Task: estimate the optB88-vdW result for the tetragonal Na<sub>6</sub>PbO<sub>5</sub> (100) surface (I4mm) (11.7 Å slab).
Answer: calculated smallest direct gap 0.208 eV

Q: What does DFT-LDA give for a (100)-oriented film of Mn<sub>2</sub>Fe<sub>3</sub> (thickness ≈ 10 Å, indexed as {211} in the underlying cubic cell, Co substituted for the outermost Mn) (remark: doubtful: the cells may be in different spin or electronic states, so their differences needn't come from the stated change)?
A: The density of states within about 0.2 eV of the Fermi level is 1.624 states/eV per atom.

Task: estimate the DFT-LDA result for the orthorhombic Ta<sub>2</sub>O<sub>5</sub> (010) surface (Pmmn) (6.5 Å slab).
Answer: electron affinity 4.06 eV
Experiment gives Ta2O5 (phase not stated) an electron affinity of 3.3 eV.

Task: estimate the BLYP result for a neutral F interstitial in LiIO3 (P63) (30-atom cell) (remark: doubtful).
Answer: net spin moment of the cell 0.118 μB and largest spin moment on one atom 0.063 μB

Q: What does vdW-DF-cx give for the orthorhombic NbWSi<sub>4</sub> (100) surface (Cmmm) (4.6 Å slab) (remark: doubtful)?
A: The density of states within about 0.2 eV of the Fermi level is 0.709 states/eV per atom.

Q: What does PET-OMat-S+D3(BJ) (machine-learned potential) give for cubic NaLi<sub>3</sub>F<sub>4</sub> (Pm-3m)?
A: The energy of mixing from LiF and NaF in the Fm-3m structure is 79.54 meV/atom.

Q: What does MACE-MPA-0 (machine-learned potential) give for monoclinic Sc<sub>4</sub>AlInN<sub>6</sub> (C2/m)?
A: The volume is 11.2 Å³ per atom.

Q: What does r2SCAN meta-GGA give for Mg substituting for In in AgInTe2 (R-3m) (1 in 7)?
A: The density of states within about 0.4 eV of the Fermi level is 0.453 states/eV per atom.

Task: estimate the DFT (PBE) result for trigonal AuCoAs<sub>2</sub> (P-3m1).
Answer: volume 17.1 Å³ per atom

Q: What does SevenNet-0 (machine-learned potential) give for monoclinic Hf<sub>2</sub>TaNbRe<sub>2</sub> (C2/m)?
A: The volume is 18.7 Å³ per atom.

Q: What does DFT (PBE) give for a freestanding sheet of Ga<sub>2</sub>TeSe?
A: The energy of mixing from GaTe and GaSe as such sheets is 11.10 meV/atom.

Task: estimate the DFT (PBEsol) result for tetragonal SnSi<sub>2</sub>Ge<sub>3</sub> (I-4m2) ((001) biaxial strain, ε<sub>∥</sub> = +1%).
Answer: lattice constant a 4.085 Å and lattice constant c 17.11 Å